Calculated properties

O vacancy with added 2 F near the interface of SiO2 on Si(001) (model 2), 5.2 angstroms inside the SiO₂ (amorphous) from interface 1 by r²SCAN (remark: one site in one model; not checked against measurements) => binding energy (positive if bound) relative to 2 separate atoms of interstitial F 5.4 Å into the amorphous SiO2 (Fermi level at the VBM of Si) 5.53 eV, binding energy (positive if bound) relative to 2 separate atoms of interstitial F 5.4 Å into the amorphous SiO2 (Fermi level at mid-gap of Si) 4.77 eV, binding energy (positive if bound) relative to 2 separate atoms of interstitial F 5.4 Å into the amorphous SiO2 (Fermi level at the CBM of Si) 4.01 eV